First-principles data

| formula | space group | system | theory | remark | result |
|---|---|---|---|---|---|
| bare AlN(10-10) | - | Si atom (bonded to H and 3 Cl, and to N of the surface) of intact adsorbed SiHCl3, coverage 1.08 per nm² | r2SCAN+rVV10 | partly dissociated, with a bond stretched by over 18%; at best metastable, as a reacted form is lower | Si–H bond length 1.70 Å; shortest Si-Cl bond distance 2.04 Å; longest Si-Cl bond distance 2.51 Å; bond length between adsorbate Si and surface N 1.72 Å; z coordinate relative to the highest non-hydrogen atom of the slab without adsorbate 1.8 Å |
| hydrogenated amorphous silicon carbide (SiC:H) with 42% H (modelled as Si40C44H60) | - | reaction Si-C + H2S → Si-SH + H-C of one molecule with one Si-C bond, at one 1.86 Å bond picked as typical, with the attacked Si bonded to 1 H and 3 C, and the leaving C to 4 Si at angles of 95°, 104° and 109° to the bond | rev-vdW-DF2 on r2SCAN+rVV10 geometries | the same calculation in r2SCAN+rVV10 missed its lab check on reaction energies; the glass is a bond-switching model | ΔE_r with respect to the isolated gas molecule and the empty glass host (exothermic if < 0) 1.49 eV |
| GaAs(110) clean surface | - | reaction As4(g) → As4* (adsorption of a growth species), surface supercell of 1.35 nm² | RPBE//r2SCAN+rVV10 | not checked against measurements | adsorbate binding energy E_b (negative if bound) 0.17 eV |
| zirconium silicate | I41/amd, tetragonal | H interstitial neighboring the H interstitial (H(i)–H(i)), charge +1, spin 1/2, about C1 symmetry, nucleus: Zr with 8 O at 2.16 to 2.49 Å, with the most spin | PBEsol on HSE06 geometries | not checked against measurements; this charge is never the stable one | C_Q(⁹¹Zr) -43.7 MHz |
| corundum-type gallium oxide | - | B incorporated on the Ga sublattice (BGa), charge state +4, off-center B, free-carrier scattering neglected, defect concentration 1×10²⁰ cm⁻³, directionally averaged | PBEsol (partly with r2SCAN force constants) + T-matrix and Boltzmann transport | the same calculation in r2SCAN missed its lab check on dopants that give free carriers; the defect's scattering is probably a little low; rough, as an atom is too loosely held to be harmonic | phonon thermal conductivity degradation (T = 300 K) 41 %; thermal resistivity increment ΔW (300 K) 46 m K/kW |
| hydroxylated anatase TiO2(001) slab with 4.7 terminally bound OH per nm² of surface | - | C atom (in C11H19O2Ti; bonded to 3 H and O) of the adsorbed product of the step O-Ti(C5Me5)(OMe)2* + H2O → O-Ti(C5Me5)(OH)(OMe)* + MeOH (earlier: Ti(C5Me5)(OMe)3 binds at O-H and loses OMe as MeOH), adsorbed at an areal density of 0.78/nm² | PBEsol ΔSCF on r2SCAN+rVV10 geometries | its lab check passed, but had no case like this; the real surface's full reconstruction is left out; the product may have lower forms | BE(C 1s) relative to E_vac of the surface prior to adsorption (single-line experimental calibration) 291.66 eV |
| diamond cubic silicon | Fd-3m, cubic | substitutional Sb neighboring substitutional Se (SbSi–SeSi), most stable configuration of each charge state | DD-r2SCAN | - | lowest principal elastic dipole moment at charge +1 and E_F = E_v (positive sign: defect expands the lattice) 6.4 eV; P_2 (principal elastic dipole components ordered P_1 ≤ P_2 ≤ P_3, positive = expansive), q = +1, E_F = E_VBM 6.4 eV; elastic dipole tensor, max. principal value (q = +1, E_F at VBM, > 0 for expansion) 17.2 eV |
| rhombohedral barium titanate | - | La incorporated on the Ba sublattice (LaBa) | HSE06 | - | d_NN(La–O) at q = +1 2.53 Å; off-centre displacement of the La atom at charge +1 0.13 Å; d_NN(La–O) at q = 0 2.52 Å; off-centre displacement of the La atom at charge 0 0.18 Å |
| intermetallic Al8Mo3 | C2/m, monoclinic | C interstitial neighboring the Al vacancy (C(i)–V(Al)), Al vacancy at the 4i site, nearest neighbor Mo at 2.55 Å, β = 101° | r2SCAN + defect scattering theory | not checked against measurements; only the initial slope, as a whole at.% may add far less; may not be converged with the cell's size | orientationally averaged specific residual resistivity (dilute limit) 1640 μΩ cm per at.%; Δρ_0,a/c in the dilute limit 1450 μΩ cm per at.%; Δρ_0,b/c in the dilute limit 2340 μΩ cm per at.%; Δρ_0,c per at.% in the dilute limit 1280 μΩ cm per at.% |
| additional palladium atom in the amorphous Ni50Zr50 matrix | - | largest-void insertion with ionic relaxation, mean of the per-site values | PBEsol on r2SCAN geometries | the same calculation in r2SCAN missed its lab check; a learned potential made the glass; single hops understate the barrier to diffusion | minimum migration energy for one hop 0.94 eV |
| slab model of the monoclinic ZrO2 (111) surface (P21/c, free-standing, 6 cation layers) | - | bare, doped with 1 Al for Zr and 1 interstitial H per 49 Å² cell, dopants in the middle layers | r2SCAN+rVV10 | not checked against measurements | dopant-induced mean bond-vector change of cation layer 1 (counted from each surface and averaged over both faces) 0.03 Å; dopant-induced mean bond-vector change of cation layer 2 (counted from each surface and averaged over both faces) 0.06 Å; dopant-induced mean bond-vector change of cation layer 3 (counted from each surface and averaged over both faces) 0.20 Å |
| ordered ZnSe0.25S0.75 | P-43m, cubic | Bi incorporated on the Zn sublattice (BiZn), ordered phase of the alloy | r2SCAN with HSE06 band edges + a polaron self-interaction correction | spin-orbit coupling matters here, and is left out; the host's gap may be too narrow | (1+/0) donor level above the valence band 2.08 eV; donor ionization energy (1+/0) 0.95 eV |